formula, symmetry, theory, result
Y₆FeGa₂, "P6̄2m, no. 189", r²SCAN+SOC, magnetocrystalline anisotropy K 0.037 MJ/m³; E_MAE 0.053 meV per magnetic atom
ZrFe₁₀Si₂, "Immm, no. 71", r²SCAN+SOC, magnetocrystalline anisotropy K 0.17 MJ/m³; E_MAE 0.018 meV per magnetic atom; μ₀H_K 0.26 T; magnetic hardness parameter √(K/(μ₀M_s²)) 0.28; theoretical maximum energy product 295 kJ/m³
HfTi₂Fe₃, "P4/mmm, no. 123", r²SCAN+SOC, magnetocrystalline anisotropy K 0.018 MJ/m³; E_MAE 0.0094 meV per magnetic atom
ScTiAg₄, "P4/mmm, no. 123", r²SCAN+SOC, magnetocrystalline anisotropy K -0.046 MJ/m³; E_MAE -0.030 meV per magnetic atom
Fe2HfSb, P63/mmc, r²SCAN+SOC, magnetocrystalline anisotropy K 0.10 MJ/m³; E_MAE 0.021 meV per magnetic atom
CuMnVO₄, "Cmcm, no. 63", r²SCAN+SOC, magnetocrystalline anisotropy K 0.067 MJ/m³
Ti2Mn3Ge, P63/mmc, r²SCAN+SOC, magnetocrystalline anisotropy K 0.17 MJ/m³; E_MAE 0.031 meV per magnetic atom
BaTiCuAs₂, "I4̄m2, no. 119", r²SCAN+SOC, magnetocrystalline anisotropy K -0.14 MJ/m³; E_MAE -0.10 meV per magnetic atom
Mg₁₅Mn, "P6̄m2, no. 187", r²SCAN+SOC, magnetocrystalline anisotropy K -0.014 MJ/m³
MnFe₄Al₃, "P4/mmm, no. 123", r²SCAN+SOC, magnetocrystalline anisotropy K -1.10 MJ/m³; E_MAE -0.14 meV per magnetic atom
C36 HfFe2, P63/mmc, r²SCAN+SOC, magnetocrystalline anisotropy K -0.17 MJ/m³; E_MAE -0.023 meV per magnetic atom
Sr₂Mn₂Cu₁₅, "R3̄m, no. 166", r²SCAN+SOC, magnetocrystalline anisotropy K 0.034 MJ/m³; E_MAE 0.029 meV per magnetic atom
CrTiSbO6, P42nm, r²SCAN+SOC, magnetocrystalline anisotropy K -0.059 MJ/m³
K₂MnBr₄Cl₂, "I4/mmm, no. 139", r²SCAN+SOC, magnetocrystalline anisotropy K 0.43 MJ/m³; E_MAE 0.67 meV per magnetic atom
BiRuSbO6, P-31c, r²SCAN+SOC, magnetocrystalline anisotropy K -3.31 MJ/m³; E_MAE -2.5 meV per magnetic atom
NbFeNi₂, "P4/mmm, no. 123", r²SCAN+SOC, magnetocrystalline anisotropy K 0.12 MJ/m³; E_MAE 0.037 meV per magnetic atom; μ₀H_K 1.4 T